DFT results

Task: estimate the PBEsol result for monoclinic Cu$_2$Ga$_2$STe$_3$ (C2) (under biaxial strain of +2% in the (001) plane) (remark: without LO-TO splitting).
Answer: highest Γ-point phonon frequency 289 1/cm

Q: What does r2SCAN give for rhombohedral Na$_2$BaSnCl$_6$ (R3) (cell parameters taken from Na$_2$SrSnCl$_6$) (remark: without LO-TO splitting)?
A: The highest Γ-point phonon frequency is 218 1/cm.

Task: estimate the PET-OMat-S (machine-learned potential) result for monoclinic PbSnSSe (P2/m) (-0.5% [100] uniaxial strain) (remark: without LO-TO splitting).
Answer: highest Γ-point phonon frequency 195 1/cm

Q: What does LDA give for BaMg2Ag2 (I4/mmm) (remark: without LO-TO splitting)?
A: The highest Γ-point phonon frequency is 246 1/cm.

Task: estimate the PBEsol result for stannite-type Cu$_2$ZnSiTe$_4$ (remark: without LO-TO splitting).
Answer: highest Γ-point phonon frequency 345 1/cm

Q: What does PBEsol give for CsZnAs (C2/m) (remark: without LO-TO splitting)?
A: The highest Γ-point phonon frequency is 267 1/cm.

Q: What does PBEsol give for hexagonal MoPdGe (P$\bar{6}$2m) (remark: without LO-TO splitting)?
A: The highest Γ-point phonon frequency is 288 1/cm.

Q: What does r2SCAN give for orthorhombic Eu$_2$Pd$_3$ (Immm) (remark: without LO-TO splitting)?
A: The highest Γ-point phonon frequency is 188 1/cm.

Q: What does r2SCAN give for orthorhombic TiSe$_2$ (Pbca) (remark: without LO-TO splitting)?
A: The highest Γ-point phonon frequency is 295 1/cm.

Task: estimate the MACE-MPA-0 (machine-learned potential) result for tetragonal Ir$_2$Ni$_2$GeSi (P4mm) (remark: without LO-TO splitting).
Answer: highest Γ-point phonon frequency 375 1/cm

Q: What does HSE06 give for trigonal Cd$_2$ZnTe$_3$ (P3m1) (under biaxial strain of +0.5% in the (0001) plane) (remark: without LO-TO splitting)?
A: The highest Γ-point phonon frequency is 177 1/cm.

Task: estimate the r2SCAN result for rhombohedral CaZnSe$_2$ (R$\bar{3}$m) (remark: without LO-TO splitting).
Answer: highest Γ-point phonon frequency 225 1/cm

Q: What does r2SCAN give for cubic ordered ScAl$_{0.5}$In$_{0.5}$ (Fm$\bar{3}$m) (remark: without LO-TO splitting)?
A: The highest Γ-point phonon frequency is 252 1/cm.

Q: What does r²SCAN+D3(BJ) give for monoclinic ordered Hf$_{0.5}$Ti$_{0.5}$Se$_2$ (P2/m) (under biaxial strain of -2% in the (100) plane) (remark: without LO-TO splitting)?
A: The highest Γ-point phonon frequency is 288 1/cm.

Task: estimate the PET-OMAD-S (machine-learned potential) result for hexagonal Sn$_2$S (P6$_3$/mmc) (remark: without LO-TO splitting).
Answer: highest Γ-point phonon frequency 154 1/cm

Q: What does PBEsol give for rhombohedral Cd$_2$Zn$_2$SSe$_3$ (R3m) (remark: without LO-TO splitting)?
A: The highest Γ-point phonon frequency is 285 1/cm.